Computed values

1. a-SiO$_{2}$ (4.1 OH/nm²), etch step (*O)3SiF + CF2(g) → (*O)2SiF-CF2-*O (CF2 inserting into the Si-O back bond), initial Si coordination: F at 1.58, O at 1.60, O at 1.61, O at 1.63 Å, bond broken: 1.60 Å, lateral cell area 1.45 nm²: RPBE//r2SCAN+rVV10 (remark: not checked against measurements; one patch of a glass that a learned potential made; one site of one small amorphous model; the reference surface relaxed to a lower form; the surface is metastable, as it has a lower form) binding energy of the reactant to the surface (negative if bound) 0.21 eV, product energy relative to the separated reactants 0.03 eV, reaction energy from separated reactants to product at the most favorable site found -1.05 eV